Calculated properties

| Crystal | Space group | Case | Theory | Remark | E_f [eV per atom] | lab value |
|---|---|---|---|---|---|---|
| TaMoS4 | P-6m2, #187 | - | r2SCAN+D3(BJ) | - | -1.2 | - |
| PtMgO2 | R-3m, #166 | - | MACE-MPA-0 (machine-learned potential) | - | -1.6 | - |
| Zn3Mg2O5 | I-4m2, #119 | - | MACE-MPA-0 (machine-learned potential) | - | -2.0 | - |
| Al6S7 | P2_1/m, #11 | - | PBEsol | - | -0.9 | - |
| scheelite-type sodium pertechnetate | - | - | RPBE | doubtful: it includes the strain energy of another functional's geometry | -1.6 | - |
| Cd4MgS3Se2 | Cm, #8 | - | LDA | doubtful: it includes the strain energy of another functional's geometry | -0.7 | - |
| CrTaV2C4 | C2/m, #12 | - | PET-OMat-S (machine-learned potential) | - | -0.3 | - |
| Ga3Al4As7 | R3m, #160 | ordered R3m structure with 29% unlike-atom pairs | PET-OMat-S (machine-learned potential) | - | -0.4 | - |
| Sn4C3Ge | P3m1, #156 | - | MACE-MPA-0 (machine-learned potential) | doubtful: it includes the strain energy of another functional's geometry | 0.7 | - |
| VTaSi2 | R-3m, #166 | - | revPBE | doubtful: it includes the strain energy of another functional's geometry | 0.0 | - |
| Bi2Ca2Sr2O | Imm2, #44 | - | PBE | - | -1.6 | - |
| TiPbSr2O6 | P4mm, #99 | - | SevenNet-l3i5 (machine-learned potential) | - | -2.4 | - |
| Fe2OTe | R-3m, #166 | - | PBEsol | not the ground state | -0.2 | - |
| In6P5N | P31m | - | PBEsol | - | -0.1 | - |
| Sn3STe2 | I4/mmm, #139 | - | PBE | doubtful: it includes the strain energy of another functional's geometry | -0.3 | - |
| P2Te | P4/nmm | - | SCAN | doubtful: it includes the strain energy of another functional's geometry | 0.2 | - |
| HfTaC2 | R-3m, #166 | - | optB88-vdW | - | -0.9 | - |
| HfCSi2Te8 | P3m1 | - | r2SCAN | doubtful: it includes the strain energy of another functional's geometry | 0.6 | - |
| Ba2CuCrF8 | Fmmm | - | PBE | - | -2.9 | - |
| Cu3AgNi2 | Pm, #6 | - | PET-OMat-S (machine-learned potential) | - | 0.1 | - |
| MnPbCO4 | Pnma, #62 | - | PBE+U | - | -1.9 | - |
| SbB2N3 | Fmm2 | - | LDA | doubtful: it includes the strain energy of another functional's geometry | -0.3 | - |
| silicon carbide | P3m1, #156 | - | SevenNet-l3i5 (machine-learned potential) | - | 0.5 | SiC (β, cubic, F-43m): formation enthalpy -65.3 kJ/mol (298 K) |
| RuCoPt2Si4 | Pm, #6 | - | PBE | - | -0.6 | - |